At the DFT-r2SCAN level, CuSn2GaO4 in C2/m (remark: without LO-TO splitting) shows a highest zone-center phonon frequency of 656 cm⁻¹.
According to PBEsol+D3(BJ), InBiS4 in P2/c, #13 (remark: doubtful: it includes the strain energy of another functional's geometry) has a formation energy of -0.3 eV per atom.